LaYGa₂O₆ (space group No. 123) | PBEsol | density: 6.849 g/cm³ | mean distance to the nearest neighbour: 2.070 Å | lattice constant a: 5.420 Å | lattice constant c: 3.824 Å | mean distance from the Ga site to its 6 nearest neighbours: 1.915 Å
body-centered cubic Ti | PBE | density: 4.607 g/cm³ | mean distance to the nearest neighbour: 2.819 Å | lattice constant a: 3.256 Å | mean distance from the Ti site to its 8 nearest neighbours: 2.819 Å; vs experiment: density 4.35 g/cm³ (β (bcc)), a = 3.32 Å (BCC, above 882 C)
BiSb (space group No. 216) | PBEsol | density: 6.312 g/cm³ | mean distance to the nearest neighbour: 3.046 Å | lattice constant a: 7.034 Å | shortest distance from Bi to another atom: 3.046 Å; vs experiment: BiSb (R-3m): density 8.392 g/cm³ (284.15 K, specific gravity of Bi-Sb alloy)
RuZrN₂ (space group No. 187) | PBEsol | density: 8.520 g/cm³ | mean distance to the nearest neighbour: 2.197 Å | lattice constant a: 3.104 Å | lattice constant c: 5.145 Å | mean distance from the Ru site to its 6 nearest neighbours: 2.188 Å